{"compound": "MgZnO2 (Pmc21) with Nb on 6.25% of the Zn sites (1.3×10²¹ cm⁻³)", "system": "ordered alloy, periodic array of neutral dopants, at the undoped r2SCAN lattice, no spin-orbit coupling", "method": "r2SCAN", "remark": "not checked against measurements", "average energy of the lowest majority-spin Nb d-like level in the conduction band referenced to the VBM [eV]": 3.11, "bottom of the lowest majority-spin Nb d level in the conduction band, above the valence band edge [eV]": 3.10, "E_top(lowest majority-spin Nb d, CB) − E_VBM [eV]": 3.12, "occupation of the lowest majority-spin Nb d state in the CB [%]": 100, "localisation on the Nb atom of the lowest majority-spin Nb d band in the conduction band [%]": 80}
{"compound": "Si₃H₈* → SiH₃SiH₂SiH₂* + H*, Ni/Si-terminated NiSi(111), 0.6 iPr-dad nm⁻² precoverage", "system": "1.54 nm² cell, iPr-dad: 1,4-diisopropyl-1,4-diazabutadiene", "method": "RPBE//rev-vdW-DF2", "remark": "an adsorbed state may be short-lived; getting through the layer probably has a higher barrier; no saddle, as the path falls straight to the products; the reactant is unbound in this method, so this means little", "E_max(proposed path) − E(adsorbed reactant) [eV]": 0.18}
{"compound": "lithium and hafnium co-doped GaN, rocksalt phase, at 12.5% and 25% of the cation sites, respectively", "system": "0 GPa, Ga₃₀Hf₁₂Li₆N₄₈ quasirandom supercell, single configuration", "method": "r2SCAN+rVV10", "remark": "this method missed its lab check", "relative energy with respect to the wurtzite phase [meV per formula unit]": 270.9}
{"compound": "gaseous SiMe2(vinyl)", "system": "name: dimethyl(vinyl)silicon", "method": "binary-encounter-Bethe (BEB) theory on G0W0 levels//ωB97X-D3(BJ)", "remark": "this method missed its lab check", "maximum total electron-impact ionization cross section [Å²]": 15.7}
{"compound": "amorphous Ga-Zn oxide (Ga:Zn = 2:1)", "system": "O atom (bonded to 3 Ga and 1 Zn at 1.89 to 2.08 Å), defect-free, quenched sample 5", "method": "HSE06 on r2SCAN geometries", "remark": "such values missed their lab check; a learned potential made the glass", "¹⁷O quadrupolar coupling constant C_Q [MHz]": -1.85}
{"compound": "monolayer of SnTe isostructural with SnS", "system": "at +2% strain along the armchair axis with the other axis held, in a form that is relaxed from a start with the two planes slid opposite ways, and the metals close together between the chalcogens, on the polar form's lattice", "method": "r2SCAN", "remark": "not checked against measurements", "energy relative to the polar phase [meV per 4-atom cell]": 102.24}
{"compound": "amorphous In-Ga-Zn-O (In:Ga:Zn = 3:1:1)", "system": "O atom (bonded to 4 In; to 3 In, 1 Ga and 1 Zn without the defect; 1.73 Å from the defect) at an O vacancy (charge +2; the missing O was bonded to 4 In; nearest metals In at 2.2 Å, In at 2.4 Å, In at 2.5 Å, In at 2.8 Å and Zn at 3.3 Å)", "method": "r2SCAN", "remark": "such values missed their lab check; a learned potential made the glass; includes a lasting rearrangement of the glass; the sign means little, as η is near 1", "¹⁷O quadrupolar coupling constant C_Q [MHz]": 1.00, "asymmetry parameter η of the electric field gradient tensor": 0.93}
{"compound": "non-polar orthorhombic (Pbcn) HfO2 with Sr on 3.12% of the cation sites and Ta on 6.25% of the cation sites", "system": "stress-free, one quasi-random Hf29Ta2SrO64 cell", "method": "r2SCAN+rVV10", "ECN(Ta)": 5.7, "average bond length l_av of Ta [Å]": 1.992, "ECN(Hf)": 5.8, "average bond length l_av of Hf [Å]": 2.080, "ECN(Sr)": 6.0, "average bond length l_av of Sr [Å]": 2.377}
{"compound": "surface reaction Si₃H₈(ads) + Cl(ads) → SiH₃SiH₂SiH₂(ads) + HCl(ads) on Si-terminated HfSi(210) (lattice parameters b < c < a)", "method": "harmonic transition-state theory on RPBE//rev-vdW-DF2", "remark": "an adsorbate has partly split; a reactant or product has no intact minimum", "log10(k_f/s⁻¹) at 200 °C, per site at unit coverages": -5.9, "log10(k_f/s⁻¹) at 300 °C, per site at unit coverages": -2.5, "log10(k_f/s⁻¹) at 400 °C, per site at unit coverages": 0.0}
{"compound": "Rh(hfac)(CO)₂* → Rh(hfac)(CO)* + CO* on Rh(111) at 11.4 Al per nm² precoverage", "system": "1.57 nm² cell, hfac: hexafluoroacetylacetonate", "method": "rev-vdW-DF2", "remark": "this method missed its lab check on clean surfaces' barriers; the layer has a lower arrangement that the search missed; the surface itself rearranges; the search may have missed a lower arrangement of the layer; it binds differently on the clean surface", "transition-state destabilization relative to the clean surface, both energies referenced to the gas (positive = less stable) [eV]": -1.81}
{"compound": "a-InGaO (In:Ga = 1:2)", "system": "O atom (bonded to 3 In and 1 Ga; 3.18 Å from the defect) at an O vacancy with one H 4.3 Å away (charge +1; as H on metal; the missing O was bonded to 1 In and 2 Ga; the metals nearest to the vacant site are Ga at 1.9 Å, In at 2.0 Å, Ga at 2.3 Å, In at 2.9 Å and Ga at 3.5 Å)", "method": "LAK on r2SCAN geometries", "remark": "such values missed their lab check; a learned potential made the glass", "¹⁷O quadrupolar coupling constant C_Q [MHz]": 2.97}
{"compound": "rutile (titanium dioxide)", "system": "substitutional nickel impurity at the titanium site, net magnetization 1 μB (q = -1), 2 μB (q = -2)", "method": "HISS", "remark": "depends on the cell's size; this method missed its lab check", "(−/2−) charge transition level above the VBM [eV]": 1.05, "(−/2−) charge transition level below the CBM [eV]": 3.10}
{"compound": "monoclinic hafnium oxide", "system": "nitrogen–tantalum defect pair (N_O–Ta_Hf), 3-coordinate O site, mean O–Hf bond length 2.08 Å, spin-only moments 0 μB (charge +2) and 1 μB (charge +1)", "method": "r2SCAN", "remark": "one charge is never the lowest (negative U)", "configuration-coordinate difference ΔQ between the q = +2 and q = +1 equilibrium geometries [amu^½ Å]": 6.27, "maximum ionic displacement between the +2 and +1 charge states [Å]": 0.99}
{"compound": "an intermediate of the gas-phase ligand exchange WOF4 + Al(C2H5)3 → WO(C2H5)F3 + Al(C2H5)2F", "system": "singlet, with both the old and the new bonds", "method": "ωB97M-V//ωB97X-D3(BJ) (ωB97X-V for some structures)", "remark": "not checked against measurements", "ΔH(298 K) relative to separated reactants [kJ mol⁻¹]": -70.3}
{"compound": "unsaturated bond on a Ga atom bonded to three N atoms, close to the interface of SiO₂ on the polar faces of Al₀.₂₅Ga₀.₇₅N", "system": "0.6 Å into the Al0.25Ga0.75N from interface 1, the metal face, (0001), of Al0.25Ga0.75N against SiO2, total charge 0, reaction: Ga-H + H′2 → Ga-H′ + HH′", "method": "RPBE", "remark": "one path at one site in one model; not checked against measurements", "ΔE_IS relative to a lone neutral passivated DB and H₂ gas [eV]": 0.52, "energy of the final state with respect to the neutral passivated site alone and a free H₂ molecule [eV]": 0.52}
{"compound": "atomic I adsorbed on Ru(0001) precovered with 1.9 (EtCp) per nm²", "system": "1.59 nm² cell", "method": "rev-vdW-DF2", "remark": "this method missed its lab check on clean surfaces", "adsorption energy (negative values indicate binding) [eV]": -3.56}
{"compound": "AlGa₃P₄", "space_group": "P4̄3m", "system": "ruthenium interstitial defect, chemically ordered alloy", "method": "r2SCAN with HSE06 band edges", "remark": "a lower state may be missing; such peaks were too low in GaN", "emission peak energy for radiative electron capture in charge state +1 [eV]": 1.06}
{"compound": "AgSbP₂Se₆ monolayer, CuInP₂S₆ structure type", "system": "uniform polarization reversal at fixed lattice", "method": "PBEsol", "remark": "not checked against measurements", "polarization reversal barrier [meV per 10-atom cell]": 37.55}
{"compound": "an extra W atom in amorphous GeSe", "system": "charge +6, mean over cells' lowest sites", "method": "r2SCAN", "remark": "this method missed its lab check; a learned potential made the glass", "shortest interatomic distance from W [Å]": 2.48}
{"compound": "wurtzite-type ZnO with cadmium substituted on 8.33% of the cation sites", "system": "(0001) film, -3% epitaxial strain, one Zn₄₄Cd₄O₄₈ SQS supercell", "method": "r2SCAN", "remark": "not checked against measurements", "longitudinal acoustic velocity along c (open circuit) [km s⁻¹]": 6.84}
{"compound": "gaseous Ta(NtBu)H2", "system": "name: (tert-butylimido)dihydridotantalum", "method": "G0W0@ωB97X-D3(BJ)//ωB97X-D3(BJ)", "remark": "not checked against measurements", "binding energy of occupied level 1 counted down from the HOMO, degenerate levels counted once [eV]": 7.4, "binding energy of occupied level 2 counted down from the HOMO, degenerate levels counted once [eV]": 9.5, "binding energy of occupied level 3 counted down from the HOMO, degenerate levels counted once [eV]": 9.6, "binding energy of occupied level 4 counted down from the HOMO, degenerate levels counted once [eV]": 10.6, "binding energy of occupied level 5 counted down from the HOMO, degenerate levels counted once [eV]": 11.6, "binding energy of occupied level 6 counted down from the HOMO, degenerate levels counted once [eV]": 12.2}
{"compound": "hydroxylated wurtzite ZnO(0001), with 5.6 bridging OH per nm²", "system": "Cl atom (in ClHOSn; bonded to Sn) of the adsorbed product of the step O-SnCl3* + H2O → O-SnCl2(OH)* + HCl (earlier: SnCl4 binds at O-H and loses Cl as HCl), coverage 0.92 per nm²", "method": "r2SCAN on r2SCAN+rVV10 geometries", "remark": "the slab has an unscreened polarization field; the product may have lower forms; less sure, as electrons probably drifted into a level that the hole pulls down", "Bader atomic charge q(Cl) in the core-hole final state, hole charge counted [e]": 0.12, "change in adsorbate Bader electron population from the ground state to the core-hole state (overestimates electron transfer)": 0.33}
{"compound": "V_O defect in the interface region of a-SiO₂ on a-InGaZnO₄, interface model 2", "system": "6.6 Å from interface 1 on the amorphous InGaZnO₄ side", "method": "TASK", "remark": "one site in one model; one charge is only metastable; the glass itself may hold the carrier; the defect moves or rebonds away from this site; a lower structure may be missing; the same calculation in HSE06 missed its lab check", "(+2/0) charge transition level above the a-InGaZnO₄ VBM [eV]": 3.10}
{"compound": "reaction Al(CH₃)₂Cl* → Al(CH₃)Cl* + CH₃* on the Al/Rh termination of RhAl(110) precovered by Cl at 5.9 per nm²", "system": "slab cell with a surface area of 1.01 nm²", "method": "optB88-vdW//rev-vdW-DF2", "remark": "the same calculation in rev-vdW-DF2 missed its lab check on clean surfaces' barriers; the layer rearranges into a higher form than its reference, and a lower one may exist; an adsorbed state may be short-lived; the barrier may be too high, as the path starts above the reactants' lowest state", "activation energy (E_a) relative to the adsorbed reactant state [eV]": 0.33}
{"compound": "siloxane-terminated α-quartz SiO₂(0001) surface", "system": "N atom (in C2H6N; bonded to 2 C, and to Si of the surface) of the adsorbed product of the step SiMe3(NMe2) → SiMe3* + NMe2*, 0.70 nm⁻² coverage", "method": "HSE06 ΔSCF on r2SCAN+rVV10 geometries", "remark": "not checked against measurements; the product may have lower forms", "ΔE_B(N 1s) relative to N bound to one Si and 2 C in gaseous (CH3)3SiN(CH3)2 [eV]": 0.42}
{"compound": "H transfer from adsorbed CH₃CH to the Si/Ti-terminated C54-TiSi₂(131) surface (unit cell with a < b < c) to give CH₂CH* and H*", "method": "RPBE//rev-vdW-DF2", "activation energy (E_a) relative to the adsorbed reactant state [eV]": 0.73}
{"compound": "a parallel bilayer of CdI2-type PbBr2 in AbC BcA stacking", "system": "sites lettered from the bottom, anions in capitals", "method": "LDA", "remark": "not checked against measurements", "bilayer energy minus that of the AbC AbC stacking sequence [meV per unit cell]": 2.44, "interlayer distance between facing atomic planes [Å]": 2.802, "interlayer shear mode (SM) frequency for rigid layers [cm-1]": 13.8, "layer-breathing phonon frequency with the layers treated as rigid [cm-1]": 24.2}
{"compound": "amorphous In-Ga-Zn-O (In:Ga:Zn = 1:2:1)", "system": "Ga atom (bonded to 5 O; 3.17 Å from the defect) at interstitial H (charge +1; as a hydroxyl; nearest metals Ga at 2.4 Å, Ga at 2.5 Å, Zn at 2.9 Å, In at 3.1 Å and Ga at 3.2 Å)", "method": "r2SCAN", "remark": "not checked against measurements; a learned potential made the glass; without the cell's charged background, about 0.2 eV higher per unit of positive charge; with the core hole its sign may differ", "initial-state Ga 1s binding energy relative to the average for gallium in the defect-free film [eV]": 0.03, "Ga 1s binding energy shift in the initial-state approximation, relative to the same atom without the defect [eV]": -0.03}
{"compound": "amorphous Ga-Zn oxide (Ga:Zn = 5:1)", "system": "O atom (bonded to 2 Ga and 2 Zn; 3.17 Å from the defect) at an O vacancy holding one H (charge -1; as H on metal; the missing O was bonded to 3 Ga; nearest metals Ga at 1.6 Å, Ga at 1.7 Å, Ga at 2.2 Å, Ga at 3.2 Å and Ga at 3.3 Å)", "method": "r2SCAN", "remark": "such values missed their lab check; a learned potential made the glass; metals trap two of the electrons; the sign means little, as η is near 1", "¹⁷O quadrupolar coupling constant C_Q [MHz]": -2.70, "asymmetry parameter η of the electric field gradient tensor": 0.95}
{"compound": "aqueous [Ru(H2PO4)2(OH)(H2O)3]", "system": "octahedral, doublet, ligand bound by 2 phosphoryl O, protonated at phosphoryl O ×4; ligand, in any protonation state: phosphate", "method": "B3LYP-D4/C-PCM with no outer waters", "highest harmonic vibrational frequency [cm-1]": 3784}
{"compound": "a-InGaO (In:Ga = 1:5)", "system": "In atom (with a share of the trapped electrons; neighbours O at 2.10, 2.14 and 2.34 Å; H at 2.43 Å; nearest metal Ga at 2.48 Å; 1.84 Å from the defect) at an O vacancy holding one H (charge -1; as H on metal; the missing O was bonded to 1 In and 2 Ga; nearest metals In at 1.8 Å, Ga at 2.0 Å, Ga at 2.2 Å, Ga at 3.3 Å and Ga at 3.5 Å)", "method": "HSE06 on r2SCAN geometries", "remark": "such values missed their lab check, which had only other elements; a learned potential made the glass; metals trap two of the electrons, and in HSE06 such forms are almost never as stable as charge +1", "¹¹⁵In quadrupole coupling C_Q (eQV_zz/h) [MHz]": -483, "asymmetry parameter η of the electric field gradient tensor": 0.60}
{"compound": "α-Al2O3", "space_group": "R-3c", "system": "In on Al's site, net spin 0 μB at charge 0 and 1 μB at charge -1", "method": "DD-r2SCAN", "remark": "one charge is never the lowest (negative U)", "configuration-coordinate difference ΔQ between the q = 0 and q = -1 equilibrium geometries [amu^½ Å]": 2.65, "maximum ionic displacement between the 0 and -1 charge states [Å]": 0.20}